| Compound | Case | Method | Remark | Result |
|---|---|---|---|---|
| a-SiO2 surface, F surface density 4.1 nm⁻² | ligand transfer F* + SiCl(CH3)3 → Cl* + SiF(CH3)3, which hands Cl to a top Si atom (originally bonded to 3 O and 1 F), cell area 1.45 nm² | transition-state theory on ωB97M-V//r2SCAN+rVV10 with a CCSD(T) cluster correction | r2SCAN+rVV10 missed its lab check on barriers; one patch of a glass that a learned potential made; the surface is metastable, as it has a lower form | log10 of the rate of crossing the barrier in s⁻¹ (from the gas at 1 Torr, per free site, 150 °C) -18.9; log10 of the rate of crossing the barrier in s⁻¹ (from the gas at 1 Torr, per free site, 250 °C) -15.3; log10 of the rate of crossing the barrier in s⁻¹ (from the gas at 1 Torr, per free site, 350 °C) -12.8; log10 of the rate constant of crossing the barrier in s⁻¹ (from the adsorbed state, 150 °C) -11.8; log10 of the rate constant of crossing the barrier in s⁻¹ (from the adsorbed state, 250 °C) -7.4; log10 of the rate constant of crossing the barrier in s⁻¹ (from the adsorbed state, 350 °C) -4.4 |
| Si0.5Ge0.5(100)-2×1 with one F saturating the dangling bond of each dimer atom | etch step F2(g) → F (on a further Ge and a further Ge) + F (on the site's neighbour Ge), with the surface's Ge-Ge parted (the first reaction of F2 near the Si-Ge back bond of (*Ge)(*GeF)(*Si)SiF), near the site: one Ge that starts bonded to Si at 2.39, Ge at 2.44, Ge at 2.44 and Ge at 2.45 Å, 1.22 nm² cell | transition-state theory on RPBE//r2SCAN+rVV10 | r2SCAN+rVV10 missed its lab check on barriers; another bond may react more easily; one random arrangement of the alloy | log10 of the rate of crossing the barrier in s⁻¹ (from the gas at 1 Torr, per free site, 25 °C) -1.1; log10 of the rate of crossing the barrier in s⁻¹ (from the gas at 1 Torr, per free site, 250 °C) 0.7; log10 of the rate of crossing the barrier in s⁻¹ (from the gas at 1 Torr, per free site, 600 °C) 1.9 |
| H/Ge(111) | reaction Si2Cl6(g) + H* → SiCl3* + SiHCl3(g) (exchange with a surface group; the two bonds swap partners) at a surface Ge atom, surface supercell of 1.25 nm² | transition-state theory on HSE06-D3(BJ)//r2SCAN+rVV10 | not checked against measurements | log10 of the rate of crossing the barrier in s⁻¹ (from the gas at 1 Torr, per free site, 300 °C) -13.4; log10 of the rate of crossing the barrier in s⁻¹ (from the gas at 1 Torr, per free site, 400 °C) -11.3; log10 of the rate of crossing the barrier in s⁻¹ (from the gas at 1 Torr, per free site, 500 °C) -9.7; log10 of the rate constant of crossing the barrier in s⁻¹ (from the adsorbed state, 300 °C) -5.4; log10 of the rate constant of crossing the barrier in s⁻¹ (from the adsorbed state, 400 °C) -2.7; log10 of the rate constant of crossing the barrier in s⁻¹ (from the adsorbed state, 500 °C) -0.8 |
| otherwise H-terminated Si(001)-(2×1) with rebonded SB steps | reaction C2H4(g) → C2H4* (addition to dangling bonds; one C atom bonds to each site) at the two atoms of the upper terrace's last dimer (bare Si and bare Si), surface supercell of 4.73 nm² | transition-state theory on rev-vdW-DF2//r2SCAN+rVV10 | r2SCAN+rVV10 missed its lab check on barriers | log10 of the rate of crossing the barrier in s⁻¹ (from the gas at 1 Torr, per free site, 400 °C) 4.5; log10 of the rate of crossing the barrier in s⁻¹ (from the gas at 1 Torr, per free site, 600 °C) 3.9; log10 of the rate of crossing the barrier in s⁻¹ (from the gas at 1 Torr, per free site, 800 °C) 3.6; log10 of the rate of crossing the barrier in s⁻¹ (from the gas at 1 Torr, per free site, 1000 °C) 3.4 |
| β-Si3N4(0001) terminated with 6.0 NH2 and 6.0 NH groups per nm² | reaction N-SiH2Me* + NH3 → N-SiHMe(NH2)* + H2 (co-reactant's ligand exchange; following N-H* + SiH3Me → N-SiH2Me* + H2; the grafted Si is bonded to one NH of the surface), simulation cell of area 1.50 nm² | transition-state theory on RPBE//r2SCAN+rVV10 | r2SCAN+rVV10 missed its lab check on barriers | log10 of the rate of crossing the barrier in s⁻¹ (from the gas at 1 Torr, per free site, 100 °C) -22.5; log10 of the rate of crossing the barrier in s⁻¹ (from the gas at 1 Torr, per free site, 200 °C) -17.5; log10 of the rate of crossing the barrier in s⁻¹ (from the gas at 1 Torr, per free site, 300 °C) -14.2; log10 of the rate of crossing the barrier in s⁻¹ (from the gas at 1 Torr, per free site, 400 °C) -11.8 |